First-principles data

self-trapped hole center in the peroxide configuration (q = +2) in a-InGaZnO4 (quench rate 3 K ps⁻¹), on atoms within a few Å of an O site at the top of the valence band, originally bonded to Ga at 1.86 Å, Zn at 2.01 Å, Ga at 2.08 Å, Zn at 2.16 Å
functional: HISS
remark: a learned potential made the glass; not checked against measurements, and a related check on crystals missed; one site in one model; includes a lasting rearrangement of the glass
(2+/0) defect level below the bottom of the conduction band: 2.33 eV
(2+/0) defect level above the top of the valence band: 1.15 eV